Calculated properties

- reaction Mo(N(CH3)2)* → Mo(CH3NCH2)* + H* on Si-terminated tetragonal MoSi2(112): optB88-vdW//rev-vdW-DF2 (remark: the same calculation in rev-vdW-DF2 missed its lab check; the barrier may be too low, as DFT didn't follow the whole path) forward barrier Ea,fwd, referenced to the adsorbed reactant 0.64 eV
- aqueous cleavage of the Zn-O bond of Zn(OH)(H2O)2-OSn(OH)3 (a cluster model of an oxide of In, Ga, Zn or Sn, such as IGZO or ITO) by F⁻, 3 extra explicit H2O, [etchant] = 1 M, incoming ligand coordinates to the metal first: ωB97M-V/SMD//B3LYP-D4 (remark: this method missed its lab check; the change with temperature is unreliable; the metal has fewer neighbors than in many solids, so may react far more easily than its film; the metal may hold too few waters; ωB97M-V's barriers on metals are below measured ones; forms with a further bridge, which can be much lower, were left out) overall free-energy barrier ΔG‡ (80 °C, largest climb from the reactants or any earlier minimum) 39.6 kJ mol⁻¹, decadic logarithm of the Eyring–Polanyi rate per bond in s⁻¹ at 80 °C with etchant at 1 mol dm⁻³ 7.0
- cubic diamond (carbon), magnesium at a substitutional site, net charge 0, S = 1 spin state, roughly trigonal (C_3v): r²SCAN on HSE06 geometries net spin magnetization summed over all C sites 1.88 electrons, net spin magnetization summed over all Mg sites 0.12 electrons
- amorphous InGaZnO₄ with 6.9 OH groups/nm², C atom (bonded to 3 H and N; C-N 1.47 Å; one of 5 alike) of intact adsorbed ZrCp(NMe2)3, 0.86 nm⁻² coverage: r²SCAN ΔSCF on r²SCAN+rVV10 geometries (remark: its lab check passed, but had no case like this; one small patch, and a learned potential made the glass; the surface is metastable, as it has a lower form; at best metastable, as a reacted form is lower) C 1s binding energy (referenced to the vacuum level of the adsorbate-free surface, calibrated to one measured line) 290.43 eV